At the rev-vdW-DF2 level, trigonal HfZr2S6 [P-3m1, trigonal] (+2.25% shear, axes [1-100] and [11-20]) (remark: doubtful) shows a CBM effective mass of 0.56 m₀. According to GGA-PBEsol, Ba2PbHfO6 [P4/mmm] has a CBM effective mass of 0.20 m₀. At the rev-vdW-DF2 level, monoclinic Sn2OF2 [C2/m, monoclinic] shows a CBM effective mass of 0.66 m₀. At the GGA-PBEsol level, BiAl3O6 [Cm] shows a CBM effective mass of 1.19 m₀. According to GLLB-SC, orthorhombic ordered Ga0.75Al0.25As [Amm2, orthorhombic] (external pressure of 1.5 GPa) has a CBM effective mass of 0.07 m₀. At the WC level, a two-dimensional structure of Hf2ZrS5Se (remark: doubtful) shows a CBM effective mass of 0.44 m₀. According to GGA-PBE, tetragonal PbTiO3 [P4mm] (remark: doubtful) has a CBM effective mass of 0.84 m₀. At the r2SCAN+D3(BJ) level, orthorhombic Ta2NbSbO10 [Amm2, orthorhombic] (remark: doubtful) shows a CBM effective mass of 1.45 m₀.